Relaxed structures from a DFT study of the aqueous equilibrium [Au(H2O)4]³⁺ + C10H12N2O8⁴⁻ ⇌ [Au(C10H13N2O8)(OH)]⁻ + 3 H2O; ligand, in any protonation state: ethylenediaminetetraacetate

They can include metastable forms and fragments. Learned potentials proposed many of the starting structures.

A dissolved species (1 Au, 10 C, 14 H, 2 N and 9 O atoms, charge -1, singlet), relaxed in B3LYP-D4 in a continuum of water:
36
pbc="F F F"
Au 0.298 -1.057 0.874
O 2.113 -1.694 0.3
C 3.059 -0.781 0.345
O 4.207 -1.032 0.011
C 2.66 0.574 0.902
N 1.189 0.824 0.781
C 0.728 1.779 1.828
C 0.747 1.259 3.278
O 1.105 0.077 3.504
O 0.379 2.107 4.131
C 0.897 1.36 -0.604
C -0.573 1.335 -0.998
N -1.126 -0.025 -1.134
C -0.946 -0.549 -2.477
C -1.26 -2.018 -2.75
O -1.541 -2.345 -3.897
O -1.192 -2.945 -1.82
C -2.471 -0.139 -0.602
C -2.535 -0.122 0.923
O -1.48 -0.42 1.632
O -3.596 0.155 1.483
H 3.214 1.382 0.407
H 2.929 0.562 1.966
H 1.366 2.674 1.76
H -0.298 2.082 1.593
H 1.275 2.393 -0.633
H 1.49 0.766 -1.311
H -1.173 1.89 -0.265
H -0.665 1.893 -1.947
H 0.114 -0.435 -2.76
H -1.532 0.022 -3.223
H -2.916 -1.1 -0.904
H -3.152 0.653 -0.966
O -0.546 -2.862 0.683
H -0.926 -2.736 -0.859
H 0.158 -3.528 0.749

A dissolved species (1 Au, 10 C, 12 H, 2 N and 8 O atoms, charge -1, singlet), relaxed in B3LYP-D4 in a continuum of water:
33
pbc="F F F"
Au 1.008 0.154 -0.706
O 1.384 0.601 3.83
C 1.361 0.498 2.58
O 1.91 -0.396 1.889
C 0.653 1.655 1.844
N -0.065 1.352 0.559
C -0.205 2.627 -0.212
C 1.137 2.951 -0.882
O 1.937 1.93 -1.123
O 1.431 4.091 -1.202
C -1.342 0.565 0.791
C -1.048 -0.932 0.881
N -0.264 -1.403 -0.331
C -1.162 -1.732 -1.491
C -1.842 -0.571 -2.247
O -1.212 0.508 -2.375
O -2.963 -0.847 -2.739
C 0.661 -2.558 -0.108
C 1.786 -2.503 -1.153
O 2.054 -1.319 -1.668
O 2.415 -3.501 -1.464
H -0.088 2.133 2.499
H 1.436 2.393 1.625
H -0.521 3.445 0.449
H -0.952 2.482 -1.004
H -2.022 0.795 -0.033
H -1.801 0.909 1.728
H -1.992 -1.491 0.927
H -0.457 -1.175 1.767
H -0.56 -2.263 -2.241
H -1.914 -2.432 -1.104
H 0.115 -3.508 -0.17
H 1.119 -2.459 0.885

A dissolved species (1 Au, 10 C, 14 H, 2 N and 9 O atoms, charge -1, singlet), relaxed in B3LYP-D4 in a continuum of water:
36
pbc="F F F"
Au 0.15 -0.051 -1.066
O 0.897 1.154 -2.526
C 1.626 2.138 -2.04
O 2.215 2.92 -2.765
C 1.741 2.203 -0.517
N 0.548 1.57 0.132
C -0.592 2.551 0.22
C -1.392 2.807 -1.078
O -1.842 1.792 -1.668
O -1.586 4.006 -1.388
C 0.806 0.97 1.49
C -0.226 -0.112 1.746
N -0.177 -1.187 0.669
C -1.425 -2.022 0.723
C -2.659 -1.399 0.031
O -3.582 -0.969 0.749
O -2.656 -1.41 -1.24
C 1.019 -2.064 0.949
C 1.365 -3.261 0.042
O 2.178 -4.051 0.557
O 0.878 -3.387 -1.124
H 1.854 3.239 -0.174
H 2.637 1.629 -0.237
H -1.315 2.166 0.948
H -0.159 3.48 0.611
H 0.732 1.758 2.251
H 1.83 0.578 1.495
H -1.243 0.296 1.745
H -0.051 -0.592 2.718
H -1.632 -2.208 1.785
H -1.209 -2.974 0.228
H 1.913 -1.428 0.981
H 0.863 -2.464 1.962
O -0.339 -1.591 -2.309
H -1.323 -1.682 -2.037
H 0.154 -2.408 -1.864

A dissolved species (1 Au, 10 C, 14 H, 2 N and 9 O atoms, charge -1, singlet), relaxed in B3LYP-D4 in a continuum of water:
36
pbc="F F F"
Au -0.916 -0.538 -0.571
O 1.377 -2.532 2.846
C 0.625 -2.156 1.916
O 0.704 -2.489 0.706
C -0.567 -1.27 2.333
N -0.928 -0.115 1.444
C -2.361 0.245 1.697
C -3.28 -0.705 0.931
O -2.777 -1.241 -0.165
O -4.426 -0.925 1.286
C 0.019 1.047 1.58
C 1.257 0.804 0.742
N 0.945 0.44 -0.713
C 2.097 -0.415 -1.164
C 2.294 -0.761 -2.641
O 1.291 -1.049 -3.426
O 3.448 -0.837 -3.045
C 0.876 1.666 -1.577
C -0.288 2.65 -1.349
O -0.041 3.837 -1.676
O -1.385 2.202 -0.934
H -1.436 -1.941 2.373
H -0.411 -0.852 3.337
H -2.545 1.259 1.315
H -2.577 0.223 2.773
H 0.305 1.158 2.635
H -0.516 1.944 1.26
H 1.893 1.699 0.736
H 1.847 -0.02 1.157
H 3.013 0.104 -0.855
H 2.032 -1.365 -0.613
H 0.789 1.339 -2.622
H 1.835 2.19 -1.462
O -1.02 -0.879 -2.547
H -1.492 -1.718 -2.676
H 0.319 -0.999 -3.031

A dissolved species (1 Au, 10 C, 14 H, 2 N and 9 O atoms, charge -1, singlet), relaxed in B3LYP-D4 in a continuum of water:
36
pbc="F F F"
Au 0.992 0.729 -0.586
O 0.709 1.786 1.126
C -0.421 1.914 1.763
O -0.475 2.588 2.792
C -1.701 1.245 1.26
N -1.576 0.433 0.059
C -2.6 0.669 -0.952
C -2.816 2.115 -1.387
O -1.798 2.923 -1.59
O -3.955 2.521 -1.587
C -1.426 -1.004 0.325
C -0.173 -1.363 1.11
N 1.126 -1.109 0.381
C 1.344 -2.137 -0.694
C 1.731 -1.557 -2.04
O 2.181 -2.261 -2.931
O 1.469 -0.284 -2.243
C 2.236 -1.123 1.385
C 3.651 -0.868 0.844
O 3.797 -0.58 -0.369
O 4.559 -0.965 1.709
H -2.41 2.07 1.102
H -2.105 0.668 2.112
H -3.59 0.296 -0.634
H -2.321 0.115 -1.864
H -2.284 -1.389 0.91
H -1.437 -1.53 -0.64
H -0.125 -0.81 2.056
H -0.196 -2.433 1.363
H 0.406 -2.685 -0.859
H 2.097 -2.864 -0.365
H 2.01 -0.359 2.14
H 2.215 -2.106 1.882
O 0.717 2.453 -1.563
H 1.004 2.323 -2.482
H -0.836 2.58 -1.534

A dissolved species (1 Au, 10 C, 12 H, 2 N and 8 O atoms, charge -1, singlet), relaxed in B3LYP-D4 in a continuum of water:
33
pbc="F F F"
Au 0.734 -1.567 -0.435
O 2.886 -0.913 3.007
C 2.005 -0.832 2.151
O 1.953 -1.709 1.184
C 0.984 0.298 2.197
N -0.27 -0.025 1.551
C -1.077 -0.997 2.263
C -1.385 -2.298 1.525
O -0.721 -2.646 0.454
O -2.253 -3.051 1.968
C -1.01 1.109 1.001
C -0.339 1.758 -0.208
N -0.12 0.844 -1.327
C 0.975 1.206 -2.206
C 2.275 0.426 -2.024
O 2.299 -0.71 -1.378
O 3.313 0.854 -2.531
C -1.31 0.389 -2.012
C -1.153 -0.979 -2.662
O -0.295 -1.832 -2.169
O -1.839 -1.291 -3.636
H 1.462 1.144 1.68
H 0.867 0.593 3.257
H -0.576 -1.311 3.195
H -2.048 -0.579 2.576
H -1.168 1.899 1.763
H -2.007 0.745 0.719
H 0.641 2.16 0.084
H -0.957 2.629 -0.51
H 0.694 1.044 -3.261
H 1.235 2.275 -2.129
H -2.135 0.276 -1.291
H -1.661 1.088 -2.794

A dissolved species (1 Au, 10 C, 14 H, 2 N and 9 O atoms, charge -1, singlet), relaxed in B3LYP-D4 in a continuum of water:
36
pbc="F F F"
Au 0.98 0.751 -0.597
O 0.69 1.768 1.129
C -0.447 1.863 1.763
O -0.513 2.506 2.811
C -1.72 1.201 1.232
N -1.581 0.382 0.037
C -2.63 0.575 -0.957
C -2.875 2.002 -1.44
O -1.874 2.821 -1.682
O -4.022 2.377 -1.65
C -1.396 -1.05 0.316
C -0.125 -1.38 1.083
N 1.157 -1.1 0.336
C 1.375 -2.111 -0.756
C 1.717 -1.505 -2.104
O 2.149 -2.195 -3.016
O 1.441 -0.233 -2.28
C 2.283 -1.112 1.322
C 3.686 -0.829 0.762
O 3.806 -0.505 -0.444
O 4.611 -0.942 1.607
H -2.413 2.036 1.05
H -2.152 0.634 2.078
H -3.608 0.201 -0.606
H -2.365 -0.005 -1.858
H -2.237 -1.444 0.918
H -1.413 -1.585 -0.644
H -0.075 -0.827 2.029
H -0.123 -2.451 1.335
H 0.448 -2.682 -0.905
H 2.154 -2.821 -0.455
H 2.059 -0.361 2.091
H 2.282 -2.101 1.806
O 0.661 2.433 -1.632
H -0.904 2.511 -1.592
H 0.977 3.176 -1.09

A dissolved species with 12 outer waters (1 Au, 10 C, 36 H, 2 N and 20 O atoms, charge -1, singlet), relaxed in B3LYP-D4 in a continuum of water:
69
pbc="F F F"
Au 1.054 -0.829 -1.799
O 1.833 0.583 2.48
C 1.582 0.154 1.316
O 1.868 -0.977 0.872
C 0.936 1.191 0.394
N 0.16 0.718 -0.801
C 0.155 1.821 -1.814
C 1.51 1.834 -2.53
O 2.184 0.705 -2.548
O 1.926 2.845 -3.081
C -1.199 0.157 -0.422
C -1.096 -1.32 -0.046
N -0.405 -2.107 -1.146
C -1.366 -2.514 -2.228
C -1.892 -1.4 -3.148
O -1.054 -0.604 -3.634
O -3.129 -1.419 -3.39
C 0.357 -3.321 -0.714
C 1.471 -3.601 -1.732
O 1.886 -2.575 -2.452
O 1.965 -4.71 -1.846
H 0.259 1.839 0.968
H 1.766 1.816 0.037
H -0.05 2.787 -1.334
H -0.621 1.615 -2.563
H -1.866 0.316 -1.274
H -1.592 0.726 0.431
H -2.102 -1.734 0.104
H -0.519 -1.465 0.871
H -0.857 -3.235 -2.881
H -2.192 -3.029 -1.721
H -0.315 -4.184 -0.623
H 0.829 -3.122 0.256
O 0.549 -1.059 5.971
H 0.07 -1.902 5.948
H 1.366 -1.21 5.426
O 2.65 -3.138 2.347
H 3.493 -3.45 1.985
H 2.407 -2.356 1.792
O 2.748 -1.201 4.373
H 2.802 -2.019 3.831
H 2.476 -0.525 3.706
O -0.306 3.455 4.641
H -0.401 2.472 4.58
H -0.072 3.63 5.565
O -1.883 1.615 -5.058
H -1.532 0.838 -4.565
H -2.843 1.42 -5.083
O -4.979 -2.534 -1.695
H -4.293 -2.144 -2.29
H -5.102 -1.871 -1
O 1.944 3.339 2.963
H 1.926 2.372 2.783
H 1.174 3.483 3.559
O -4.472 0.471 -4.835
H -3.992 -0.213 -4.302
H -5.07 0.903 -4.207
O 1.819 4.733 0.588
H 1.824 4.202 1.422
H 1.458 4.136 -0.084
O -0.421 0.763 4.149
H 0.334 0.727 3.522
H -0.167 0.124 4.861
O 4.314 2.545 -4.57
H 3.486 2.664 -4.056
H 4.46 3.401 -4.999
O -2.761 -0.008 2.913
H -1.903 0.233 3.339
H -2.59 -0.857 2.48

A dissolved species with 12 outer waters (1 Au, 10 C, 36 H, 2 N and 20 O atoms, charge -1, singlet), relaxed in B3LYP-D4 in a continuum of water:
69
pbc="F F F"
Au 0.776 0.103 -0.486
O 2.966 1.215 2.716
C 2.034 1.074 1.923
O 2.265 0.522 0.761
C 0.639 1.556 2.295
N -0.443 1.188 1.378
C -1.102 2.32 0.746
C -0.315 2.96 -0.4
O 0.593 2.282 -0.987
O -0.625 4.119 -0.743
C -1.339 0.138 1.879
C -0.68 -1.242 2.005
N -0.24 -1.812 0.727
C -1.322 -2.22 -0.172
C -1.531 -1.379 -1.426
O -0.742 -0.361 -1.691
O -2.445 -1.664 -2.193
C 0.862 -2.755 0.805
C 1.796 -2.749 -0.41
O 1.862 -1.724 -1.16
O 2.497 -3.768 -0.603
H 0.432 1.19 3.312
H 0.715 2.653 2.371
H -1.335 3.116 1.472
H -2.052 1.987 0.304
H -2.203 0.084 1.204
H -1.717 0.41 2.88
H -1.418 -1.908 2.485
H 0.192 -1.189 2.669
H -1.157 -3.251 -0.523
H -2.286 -2.225 0.36
H 0.506 -3.791 0.939
H 1.492 -2.507 1.672
O 3.089 -5.378 1.525
H 2.268 -5.632 1.972
H 2.798 -4.856 0.737
O -5.854 0.802 -3.066
H -5.086 0.391 -3.539
H -6.31 0.062 -2.639
O -1.893 1.8 -3.221
H -1.308 1.176 -2.754
H -1.373 2.625 -3.38
O -3.562 -0.138 -4.27
H -3.186 -0.754 -3.605
H -3.011 0.663 -4.132
O 4.216 -3.762 -2.77
H 4.602 -4.65 -2.777
H 3.605 -3.761 -1.995
O 2.537 1.94 5.398
H 2.667 1.705 4.454
H 2.387 1.09 5.837
O 2.839 -1.464 4.126
H 3.032 -0.628 3.671
H 3.386 -2.139 3.661
O -0.5 4.167 -3.538
H -0.522 4.319 -2.566
H 0.4 3.802 -3.681
O 4.407 -3.376 2.871
H 3.934 -4.129 2.436
H 5.031 -3.789 3.486
O -3.968 2.088 -1.404
H -4.727 1.702 -1.893
H -3.214 2.002 -2.033
O 1.937 2.767 -3.348
H 2.739 3.283 -3.18
H 1.544 2.61 -2.46
O -3.412 4.693 -0.586
H -3.729 3.807 -0.874
H -2.439 4.588 -0.572

A dissolved species with 12 outer waters (1 Au, 10 C, 38 H, 2 N and 21 O atoms, charge -1, singlet), relaxed in B3LYP-D4 in a continuum of water:
72
pbc="F F F"
Au 0.996 0.242 0.209
O 2.765 -0.544 -0.263
C 3.782 0.28 -0.197
O 4.914 -0.104 -0.463
C 3.481 1.685 0.288
N 2.039 2.047 0.085
C 1.585 3.058 1.082
C 1.343 2.508 2.495
O 1.892 1.428 2.822
O 0.6 3.216 3.229
C 1.861 2.558 -1.327
C 0.416 2.662 -1.79
N -0.264 1.358 -1.908
C -0.123 0.793 -3.24
C -0.524 -0.661 -3.447
O -0.831 -1.046 -4.571
O -0.501 -1.536 -2.469
C -1.627 1.396 -1.408
C -1.722 1.456 0.11
O -0.754 1.042 0.865
O -2.759 1.899 0.627
H 4.122 2.422 -0.213
H 3.697 1.696 1.364
H 2.349 3.851 1.135
H 0.657 3.511 0.723
H 2.34 3.548 -1.371
H 2.422 1.882 -1.986
H -0.16 3.3 -1.107
H 0.423 3.19 -2.759
H 0.941 0.831 -3.527
H -0.677 1.374 -4
H -2.161 0.476 -1.693
H -2.214 2.243 -1.807
O 0.057 -1.514 0.114
H -0.269 -1.26 -1.538
H 0.721 -2.236 -0.074
O -1.718 4.307 2.123
H -2.137 3.544 1.691
H -0.878 3.949 2.489
O -0.525 -2.173 2.796
H -0.295 -1.915 1.876
H -0.116 -1.483 3.376
O -1.585 -3.84 -4.124
H -2.199 -3.751 -3.355
H -1.357 -2.918 -4.36
O -3.318 1.078 3.177
H -4.179 1.452 3.42
H -3.126 1.426 2.271
O 0.709 -4.731 -2.855
H 1.383 -4.804 -3.547
H -0.099 -4.399 -3.321
O 1.708 -3.554 -0.531
H 1.368 -3.929 -1.376
H 2.648 -3.325 -0.7
O -2.717 -1.775 -0.064
H -1.744 -1.673 0.006
H -3.024 -1.775 0.873
O 0.559 -0.288 4.475
H 1.121 0.295 3.91
H -0.164 0.328 4.737
O -3.266 -3.704 -1.914
H -3.087 -3.015 -1.223
H -4.193 -3.573 -2.164
O 4.478 -2.996 -0.891
H 4.677 -2.04 -0.811
H 4.833 -3.251 -1.756
O -1.217 1.82 4.857
H -1.969 1.611 4.259
H -0.59 2.346 4.311
O -3.224 -1.686 2.67
H -3.317 -0.731 2.882
H -2.261 -1.874 2.804

A dissolved species with 12 outer waters (1 Au, 10 C, 38 H, 2 N and 21 O atoms, charge -1, singlet), relaxed in B3LYP-D4 in a continuum of water:
72
pbc="F F F"
Au 0.377 -0.066 0.056
O 2.006 -0.773 -0.858
C 3.047 0.025 -0.832
O 4.127 -0.329 -1.281
C 2.852 1.37 -0.157
N 1.405 1.741 -0.042
C 1.179 2.644 1.118
C 1.319 2.006 2.505
O 1.622 0.799 2.62
O 1.092 2.799 3.464
C 0.952 2.405 -1.325
C -0.559 2.528 -1.476
N -1.252 1.232 -1.607
C -1.341 0.8 -2.991
C -1.674 -0.653 -3.305
O -1.953 -0.93 -4.474
O -1.669 -1.61 -2.415
C -2.5 1.181 -0.869
C -2.321 1.021 0.635
O -1.195 0.631 1.14
O -3.28 1.254 1.389
H 3.396 2.16 -0.692
H 3.275 1.277 0.852
H 1.891 3.48 1.036
H 0.17 3.063 1.046
H 1.413 3.404 -1.348
H 1.371 1.82 -2.154
H -0.984 3.071 -0.621
H -0.744 3.165 -2.359
H -0.365 0.965 -3.472
H -2.073 1.4 -3.565
H -3.092 0.309 -1.187
H -3.138 2.069 -1.029
O -0.639 -1.778 -0.1
H -1.279 -1.503 -1.47
H 0.006 -2.513 -0.276
O -5.67 2.377 0.504
H -5.667 2.328 -0.464
H -4.816 1.97 0.771
O -1.208 -3.611 -4.848
H -1.025 -3.755 -5.789
H -1.554 -2.691 -4.793
O -1.69 -2.485 2.337
H -2.086 -1.705 2.788
H -1.376 -2.163 1.458
O 1.223 -3.312 -3.473
H 1.115 -3.5 -2.514
H 0.35 -3.483 -3.891
O 1.107 -3.775 -0.708
H 2.022 -3.595 -0.36
H 0.882 -4.669 -0.411
O 0.675 -3.283 3.396
H -0.21 -2.975 3.063
H 0.616 -3.225 4.361
O 1.754 -0.709 -4.188
H 0.993 -0.461 -4.734
H 1.553 -1.63 -3.891
O -2.848 -0.305 3.671
H -3.708 -0.542 4.051
H -3.056 0.315 2.936
O 2.738 -1.756 2.41
H 1.984 -2.281 2.773
H 2.397 -0.842 2.345
O 3.578 -3.162 0.249
H 3.303 -2.595 1.017
H 3.942 -2.534 -0.397
O 1.018 1.695 5.96
H 1.245 0.759 5.857
H 1.065 2.062 5.041
O 0.189 5.358 3.138
H 0.504 4.425 3.229
H -0.777 5.292 3.15
